With PBE, we obtain for tetragonal ordered CaTe0.5Se0.5 (P4/mmm) an enthalpy of mixing ΔH_mix from the Fm-3m end members CaSe and CaTe of 32.95 meV atom⁻¹.